With PET-OMat-S (machine-learned potential), we obtain for V2Mo3Cr4 in P-3m1, #164 a lowest Γ-point phonon frequency excluding acoustic modes (imaginary reported as negative) of 145.5 cm⁻¹. Calculations on V3Mn2Al2 in R-3m, #166 with DFT (PBEsol) yield a lowest Γ-point phonon frequency excluding acoustic modes (imaginary reported as negative) of 191.1 cm⁻¹. Calculations on In2Ga4As3Sb3 in P31m, #157 with DFT (PBEsol) yield a lowest Γ-point phonon frequency excluding acoustic modes (imaginary reported as negative) of 39.54 cm⁻¹. Calculations on ordered Sc0.5In0.5N in Pmc2_1, #26 with DFT (PBEsol) yield a lowest Γ-point phonon frequency excluding acoustic modes (imaginary reported as negative) of 81.72 cm⁻¹.